First-principles data

According to PBEsol on HSE06 geometries, a defect pair of substitutional scandium on the hafnium site and substitutional carbon on the oxygen site in m-HfO$_2$ (q = +1, S = 1, 3-coordinate O site, mean O–Hf distance 2.08 Å, near-C1 symmetry) (remark: such values missed their lab check; the ground state is unsure; not corrected for spin contamination; values under 150 MHz may be the supercell's) has a spin-spin contribution to the zero-field splitting D of 13130 MHz and a magnitude of the zero-field splitting parameter E (spin-spin contribution only) of 132 MHz.